1. low-density non-crystalline InGaZnO4 (mass density 4.75 g/cm³), Ga atom (bonded to 5 O; to 4 O without the defect; 3.96 Å from the defect) at an O vacancy (charge +2; the missing O was bonded to 1 In, 1 Ga and 1 Zn; nearest metals Zn at 2.0 Å, In at 2.3 Å, Ga at 2.9 Å, Zn at 3.2 Å and Ga at 3.3 Å): r²SCAN (remark: not checked against measurements; a learned potential made the glass; without the cell's charged background, about 0.2 eV higher per unit of positive charge; with the core hole its sign may differ) initial-state Ga 1s binding energy relative to the average for gallium in the defect-free film 0.23 eV, Ga 1s BE shift (initial state only, same atom, defective minus pristine) 0.18 eV
2. amorphous In-Ga-Zn oxide (In:Ga:Zn = 5:1:3), Ga atom (bonded to 5 O; to 6 O without the defect; 3.67 Å from the defect) at an O vacancy holding two H (charge 0; as two H on metals; the missing O was bonded to 3 In and 1 Zn; nearest metals In at 1.9 Å, In at 2.5 Å, In at 2.5 Å, Zn at 2.6 Å and In at 3.6 Å): r²SCAN (remark: not checked against measurements; a learned potential made the glass; with the core hole its sign may differ) initial-state Ga 1s binding energy relative to the average for gallium in the defect-free film -0.28 eV, Ga 1s BE shift (initial state only, same atom, defective minus pristine) -0.12 eV
3. amorphous In-Ga-Zn oxide (In:Ga:Zn = 3:1:2), Ga atom (bonded to 6 O; 3.53 Å from the defect) at interstitial H (charge -1; as H on metal; nearest metals Zn at 1.7 Å, Ga at 1.8 Å, In at 2.6 Å, Ga at 3.2 Å and Zn at 3.2 Å): r²SCAN (remark: not checked against measurements; a learned potential made the glass; usually not the lowest form at this charge; without the cell's charged background, about 0.2 eV higher per unit of positive charge; with the core hole its sign may differ) initial-state Ga 1s binding energy relative to the average for gallium in the defect-free film -0.30 eV, Ga 1s BE shift (initial state only, same atom, defective minus pristine) -0.07 eV
4. amorphous Ga-Zn-O with Ga:Zn = 1:5, Ga atom (bonded to 4 O; 3.73 Å from the defect) at interstitial H (charge -1; as a hydroxyl; nearest metals Ga at 2.4 Å, Zn at 2.5 Å, Zn at 2.5 Å, Zn at 2.6 Å and Zn at 3.0 Å): r²SCAN (remark: not checked against measurements; a learned potential made the glass; it may ionize in a larger cell; metals trap two of the electrons, and in HSE06 such forms are almost never as stable as charge +1; includes a lasting rearrangement of the glass; without the cell's charged background, about 0.2 eV higher per unit of positive charge; with the core hole its sign may differ) initial-state Ga 1s binding energy relative to the average for gallium in the defect-free film -0.30 eV, Ga 1s BE shift (initial state only, same atom, defective minus pristine) -0.06 eV
5. amorphous Ga-Zn-O with Ga:Zn = 2:1, Ga atom (bonded to 4 O; 2.84 Å from the defect) at interstitial H (charge +1; as a hydroxyl; nearest metals Ga at 2.4 Å, Zn at 2.5 Å, Ga at 2.7 Å, Ga at 2.8 Å and Zn at 2.8 Å): r²SCAN (remark: not checked against measurements; a learned potential made the glass; without the cell's charged background, about 0.2 eV higher per unit of positive charge; with the core hole its sign may differ) initial-state Ga 1s binding energy relative to the average for gallium in the defect-free film 0.10 eV, Ga 1s BE shift (initial state only, same atom, defective minus pristine) 0.24 eV
6. amorphous indium gallium zinc oxide with an atomic ratio of In:Ga:Zn = 1:4:1, Ga atom (bonded to 4 O; 3.51 Å from the defect) at interstitial H (charge +1; as a hydroxyl; nearest metals Ga at 2.5 Å, Zn at 2.5 Å, In at 3.0 Å, Ga at 3.4 Å and In at 3.4 Å): r²SCAN (remark: not checked against measurements; a learned potential made the glass; without the cell's charged background, about 0.2 eV higher per unit of positive charge; with the core hole its sign may differ) initial-state Ga 1s binding energy relative to the average for gallium in the defect-free film -0.30 eV, Ga 1s BE shift (initial state only, same atom, defective minus pristine) 0.01 eV
7. amorphous In-Ga-Zn oxide (In:Ga:Zn = 1:3:2), Ga atom (bonded to 5 O; 2.42 Å from the defect) at an O vacancy holding two H (charge +2; as one H on metal and a hydroxyl; the missing O was bonded to 1 In, 1 Ga and 2 Zn; nearest metals Ga at 1.7 Å, Zn at 2.1 Å, Zn at 2.3 Å, In at 2.8 Å and Ga at 3.5 Å): r²SCAN (remark: not checked against measurements; a learned potential made the glass; without the cell's charged background, about 0.2 eV higher per unit of positive charge; with the core hole its sign may differ) initial-state Ga 1s binding energy relative to the average for gallium in the defect-free film 0.62 eV, Ga 1s BE shift (initial state only, same atom, defective minus pristine) 0.45 eV
8. amorphous Ga2O3, Ga atom (bonded to 4 O; to 5 O without the defect; 2.43 Å from the defect) at interstitial H (charge +1; as a hydroxyl; nearest metals Ga at 2.4 Å, Ga at 2.5 Å, Ga at 2.6 Å, Ga at 2.7 Å and Ga at 3.2 Å): r²SCAN (remark: not checked against measurements; a learned potential made the glass; without the cell's charged background, about 0.2 eV higher per unit of positive charge; with the core hole its sign may differ) initial-state Ga 1s binding energy relative to the average for gallium in the defect-free film 0.37 eV, Ga 1s BE shift (initial state only, same atom, defective minus pristine) 0.26 eV
9. amorphous In-Ga-O with In:Ga = 1:5, Ga atom (bonded to 5 O; 2.27 Å from the defect) at interstitial H (charge +1; as a hydroxyl; nearest metals Ga at 2.3 Å, Ga at 2.4 Å, Ga at 2.5 Å, In at 3.1 Å and In at 3.2 Å): r²SCAN (remark: not checked against measurements; a learned potential made the glass; without the cell's charged background, about 0.2 eV higher per unit of positive charge; with the core hole its sign may differ) initial-state Ga 1s binding energy relative to the average for gallium in the defect-free film 0.30 eV, Ga 1s BE shift (initial state only, same atom, defective minus pristine) 0.33 eV
10. amorphous In-Ga-Zn oxide (In:Ga:Zn = 1:2:1), Ga atom (bonded to 4 O; 3.08 Å from the defect) at an O vacancy holding one H (charge -1; as H on metal; the missing O was bonded to 1 In and 2 Ga; nearest metals In at 1.6 Å, Ga at 1.7 Å, Ga at 2.0 Å, Zn at 3.4 Å and In at 3.8 Å): r²SCAN (remark: not checked against measurements; a learned potential made the glass; metals trap two of the electrons, and in HSE06 such forms are almost never as stable as charge +1; without the cell's charged background, about 0.2 eV higher per unit of positive charge; with the core hole its sign may differ) initial-state Ga 1s binding energy relative to the average for gallium in the defect-free film -0.03 eV, Ga 1s BE shift (initial state only, same atom, defective minus pristine) 0.12 eV
11. amorphous In-Ga-Zn oxide (In:Ga:Zn = 2:1:2), Ga atom (bonded to 4 O; 3.94 Å from the defect) at an O vacancy (charge 0; the missing O was bonded to 2 In and 2 Zn; nearest metals Zn at 1.6 Å, Zn at 1.7 Å, In at 1.9 Å, In at 2.6 Å and Ga at 3.4 Å): r²SCAN (remark: not checked against measurements; a learned potential made the glass; with the core hole its sign may differ) initial-state Ga 1s binding energy relative to the average for gallium in the defect-free film -0.14 eV, Ga 1s BE shift (initial state only, same atom, defective minus pristine) -0.06 eV
12. amorphous Ga-Zn-O with Ga:Zn = 5:1, Ga atom (neighbours O at 1.75, 1.78 and 1.82 Å; nearest metal Ga at 3.01 Å; 2.43 Å from the defect) at an O vacancy (charge +2; the missing O was bonded to 2 Ga and 2 Zn; nearest metals Ga at 2.2 Å, Ga at 2.4 Å, Zn at 2.5 Å, Zn at 2.7 Å and Ga at 3.0 Å): r²SCAN (remark: not checked against measurements; a learned potential made the glass; includes a lasting rearrangement of the glass; without the cell's charged background, about 0.2 eV higher per unit of positive charge; with the core hole its sign may differ) initial-state Ga 1s binding energy relative to the average for gallium in the defect-free film 1.27 eV, Ga 1s BE shift (initial state only, same atom, defective minus pristine) 0.97 eV
13. amorphous In-Ga-O with In:Ga = 1:1, Ga atom (bonded to 4 O; 3.45 Å from the defect) at an O vacancy (charge 0; the missing O was bonded to 3 In and 1 Ga; nearest metals Ga at 1.8 Å, In at 1.8 Å, In at 2.2 Å, In at 2.5 Å and Ga at 3.3 Å): r²SCAN (remark: not checked against measurements; a learned potential made the glass; with the core hole its sign may differ) initial-state Ga 1s binding energy relative to the average for gallium in the defect-free film 0.20 eV, Ga 1s BE shift (initial state only, same atom, defective minus pristine) -0.01 eV
14. amorphous Ga-Zn-O with Ga:Zn = 1:1, Ga atom (neighbours O at 1.77, 1.80 and 1.81 Å; nearest metal Zn at 2.93 Å; 2.48 Å from the defect) at an O vacancy (charge +2; the missing O was bonded to 1 Ga and 3 Zn; nearest metals Ga at 2.5 Å, Zn at 2.6 Å, Zn at 2.7 Å, Zn at 2.8 Å and Ga at 3.6 Å): r²SCAN (remark: not checked against measurements; a learned potential made the glass; includes a lasting rearrangement of the glass; without the cell's charged background, about 0.2 eV higher per unit of positive charge; with the core hole its sign may differ) initial-state Ga 1s binding energy relative to the average for gallium in the defect-free film 1.03 eV, Ga 1s BE shift (initial state only, same atom, defective minus pristine) 0.93 eV
15. amorphous indium gallium zinc oxide with an atomic ratio of In:Ga:Zn = 1:1:4, Ga atom (bonded to 4 O; 2.97 Å from the defect) at an O vacancy (charge +2; the missing O was bonded to 2 Ga and 1 Zn; nearest metals Zn at 2.6 Å, Ga at 3.0 Å, Zn at 3.1 Å, Ga at 3.1 Å and In at 3.1 Å): r²SCAN (remark: not checked against measurements; a learned potential made the glass; includes a lasting rearrangement of the glass; without the cell's charged background, about 0.2 eV higher per unit of positive charge; with the core hole its sign may differ) initial-state Ga 1s binding energy relative to the average for gallium in the defect-free film 0.06 eV, Ga 1s BE shift (initial state only, same atom, defective minus pristine) -0.01 eV
16. amorphous In-Ga oxide (In:Ga = 3:1), Ga atom (neighbours O at 1.91, 1.91, 1.92 and 1.93 Å; H at 1.68 Å; nearest metal Ga at 3.21 Å; 1.68 Å from the defect) at interstitial H (charge -1; as H on metal; nearest metals Ga at 1.7 Å, In at 1.7 Å, Ga at 2.6 Å, In at 2.9 Å and In at 3.4 Å): r²SCAN (remark: not checked against measurements; a learned potential made the glass; usually not the lowest form at this charge; includes a lasting rearrangement of the glass; without the cell's charged background, about 0.2 eV higher per unit of positive charge; with the core hole its sign may differ) initial-state Ga 1s binding energy relative to the average for gallium in the defect-free film -0.07 eV, Ga 1s BE shift (initial state only, same atom, defective minus pristine) -0.15 eV
17. amorphous indium gallium zinc oxide with an atomic ratio of In:Ga:Zn = 4:2:3, Ga atom (neighbours O at 1.79, 1.81, 1.87 and 1.88 Å; nearest metal Ga at 2.94 Å; 2.78 Å from the defect) at interstitial H (charge +1; as a hydroxyl; nearest metals Zn at 2.5 Å, Zn at 2.5 Å, In at 2.5 Å, Ga at 2.8 Å and Ga at 2.8 Å): r²SCAN (remark: not checked against measurements; a learned potential made the glass; without the cell's charged background, about 0.2 eV higher per unit of positive charge; with the core hole its sign may differ) initial-state Ga 1s binding energy relative to the average for gallium in the defect-free film 0.10 eV, Ga 1s BE shift (initial state only, same atom, defective minus pristine) 0.46 eV
18. amorphous indium gallium zinc oxide with an atomic ratio of In:Ga:Zn = 4:1:1, Ga atom (with a share of the trapped electrons; neighbours O at 1.90, 1.92 and 1.97 Å; nearest metal Ga at 2.80 Å; 1.55 Å from the defect) at an O vacancy (charge 0; the missing O was bonded to 2 In and 2 Ga; nearest metals Ga at 1.5 Å, Ga at 1.7 Å, In at 2.3 Å, In at 2.4 Å and Ga at 3.4 Å): r²SCAN (remark: not checked against measurements; a learned potential made the glass; the structure isn't a minimum in HSE06; with the core hole its sign may differ) initial-state Ga 1s binding energy relative to the average for gallium in the defect-free film 0.43 eV, Ga 1s BE shift (initial state only, same atom, defective minus pristine) 0.18 eV